* V_O with 2 N substituting for 2 adjacent O, near the amorphous HfO2/amorphous In2O3 interface, 1.3 Å deep in a-In2O3, measured from interface 1: HSE06 hybrid DFT (remark: one site in one model; one charge is only metastable; the glass itself may hold the carrier; this method missed its lab check) ε(+2/+1) − E_VBM, a-In2O3 2.86 eV, ε(+2/0) − E_VBM, a-In2O3 2.27 eV